DFT results

formula & space group & method & result \\
\hline
Ta2NbCo6Cu3 & Immm & PBEsol & electronic DOS in a window of about ±0.4 eV centered on the Fermi energy 0.556 states/eV per atom; Voigt–Reuss–Hill shear modulus 61.61 GPa; Young's modulus (Voigt–Reuss–Hill average) 170.2 GPa; highest phonon frequency at q = 0 for the cell used in the calculation 268.8 cm⁻¹; ΔE$_{mix}$ vs. Fm-3m NbCo$_{2}$Cu and Fm-3m TaCo$_{2}$Cu 0.081 meV atom⁻¹; isotropic Poisson ratio (VRH) 0.382 \\
Hf3Rh6Zn2Ga & Immm & r2SCAN+rVV10 & electronic DOS in a window of about ±0.4 eV centered on the Fermi energy 0.436 states/eV per atom \\